r2SCAN+rVV10 predicts that WCl5 on β-Si3N4(0001) with surface coverages of 6.0 OH/nm² and 6.0 NH/nm² (adsorbed as the whole molecule, 0.67 per square nanometre) (remark: the surface is metastable, as it has a lower form; a bond of the surface opens) has a shortest bond from adsorbate W to surface O of 1.91 Å, a shortest hydrogen bond (O-H···Cl, from the surface's H to the acceptor) of 2.10 Å and a largest change in W-Cl bond length on adsorption of 0.189 Å.